Calculated properties

bixbyite indium sesquioxide (Ia-3), N-Mg pair (N_O–Mg_In), charge +2, spin 1, on the In site with 6 O at a mean 2.19 Å, about C1 symmetry, nucleus: In with 5 O at 2.10 to 2.18 Å and 1 N at 2.51 Å, 2.51 Å from the atom with the most spin by PBEsol on HSE06 geometries (remark: the isotropic part lacks core polarization) → Fermi contact hyperfine parameter a of ¹¹⁵In 29.2 MHz, axial hyperfine parameter b for indium-115 (with A∥ = a + 2b) 7.19 MHz
zinc-blende indium(III) phosphide, H-vacancy pair (H_i–V_In), charge -1, spin 1/2, about Cs symmetry, nucleus: In with 4 P at 2.54 to 2.57 Å, 2.56 Å from the atom with the most spin, mean of 2 alike by r2SCAN on HSE06 geometries (remark: the isotropic part lacks core polarization; in a test radical the isotropic part was over 25% off the all-electron value) → Fermi contact hyperfine parameter a of ¹¹⁵In -87.7 MHz, axial hyperfine parameter b for indium-115 (with A∥ = a + 2b) -2.06 MHz
diamond cubic Si (Fd-3m), In on Si's site next to Te on Si's site, charge 0, spin 1/2, about C3v symmetry, nucleus: In with 3 Si at 2.50 Å and 1 Te at 2.85 Å, part of the defect, 4.35 Å from the atom with the most spin by hybrid DFT (HSE06) (remark: the cell is far too small for this state; the isotropic part lacks core polarization) → Fermi contact hyperfine parameter a of ¹¹⁵In 38.1 MHz, axial hyperfine parameter b for indium-115 (with A∥ = a + 2b) 3.94 MHz
m-hafnium dioxide, H-In pair (H_i–In_Hf), charge +1, spin 1/2, about C1 symmetry, nucleus: In with 6 O at 2.07 to 2.33 Å, part of the defect, 2.51 Å from the atom with the most spin by r2SCAN on HSE06 geometries (remark: the isotropic part lacks core polarization) → Fermi contact hyperfine parameter a of ¹¹⁵In -114 MHz, axial hyperfine parameter b for indium-115 (with A∥ = a + 2b) 1.96 MHz
monoclinic IGZO (InGaZnO4) (P2/m), Li-Ga pair (Li_Zn–Ga_Zn), Ga and Zn ordered in rows, charge +1, spin 1/2, about C1 symmetry, nucleus: In with 6 O at 2.15 to 2.26 Å, 3.11 Å from the atom with the most spin by DD-PBE0 on HSE06 geometries (remark: the isotropic part lacks core polarization) → Fermi contact hyperfine parameter a of ¹¹⁵In -15.3 MHz, axial hyperfine parameter b for indium-115 (with A∥ = a + 2b) -0.54 MHz
β-gallia, In-Fe pair (In_Ga–Fe_Ga), charge 0, spin 5/2, on the Ga site with 6 O at a mean 2.00 Å and the Ga site with 6 O at a mean 2.00 Å, about C1 symmetry, nucleus: In with 6 O at 2.08 to 2.19 Å, part of the defect, 3.1 Å from the atom with the most spin by DD-PBE0 on HSE06 geometries (remark: the isotropic part lacks core polarization) → Fermi contact hyperfine parameter a of ¹¹⁵In 6.00 MHz, axial hyperfine parameter b for indium-115 (with A∥ = a + 2b) 0.60 MHz